## zinc-blende GaP [F-43m], N on P's site next to a vacancy of P, charge +3
r2SCAN results
Bader charge of one Ga atom 1.6 Å from the defect center: 0.96 e
average Bader charge of 2 Ga atoms 2.8 Å from the defect center: 0.98 e
average Bader charge of 2 P atoms 3.2 Å from the defect center: -0.79 e
average Bader charge of 2 Ga atoms 3.5 Å from the defect center: 0.74 e
Bader charge of one Ga atom 3.9 Å from the defect center: 0.93 e
average Bader charge of 2 P atoms 4.2 Å from the defect center: -0.79 e

## GaAs (gallium arsenide), complex of Ga on the As site and substitutional Si on the As site (Ga_As–Si_As), in the q = -1 charge state
r2SCAN results
Bader charge of one Ga atom 1.7 Å from the defect center: 0.35 e
Bader charge of one Ga atom 2.0 Å from the defect center: 0.01 e
average Bader charge of 2 Ga atoms 3.0 Å from the defect center: 0.43 e
average Bader charge of 2 Ga atoms 3.1 Å from the defect center: 0.51 e
average Bader charge of 2 As atoms 3.5 Å from the defect center: -0.67 e
Bader charge of one Ga atom 4.1 Å from the defect center: 0.44 e

## bare GaN(10-10) surface, surface Ga atom (bonded to 3 N, and to F of the adsorbate; 0.1 Å below the adsorbate-free surface's top heavy atom; Ga-N 1.89 to 1.94 Å, Ga-adsorbate F 1.92 Å) beside intact adsorbed SiF4, surface concentration Γ = 1.01 nm⁻²
r2SCAN on r2SCAN+rVV10 geometries results
remark: partly dissociated, with a bond stretched by over 18%
ground-state partial charge on Ga from Bader analysis: 1.71 e
net Bader charge of the core-ionized gallium atom, core-hole charge included: 2.03 e

## β-Ga2O3 [C2/m], Ag on Ga's site, charge -2, on the Ga site with 6 O at 1.94 to 2.07 Å, atom: Ga with 6 O at 1.87 to 2.10 Å, 3.1 Å from the defect
r2SCAN results
ground-state q_Bader(Ga): 2.00 e
change in Ga Bader charge relative to the perfect crystal: 0.00 e